First-principles data

monoclinic InAlO₃ (indium aluminum oxide) in Cc, uniaxial strain ∥ [010]: +3%
functional: GGA-PBE
lattice constant a: 9.760 Å
lattice constant b: 6.319 Å
lattice constant c: 5.424 Å
density: 4.037 g/cm³
mean distance to the nearest neighbour: 1.840 Å
shortest distance from In to its first shell of neighbours: 2.090 Å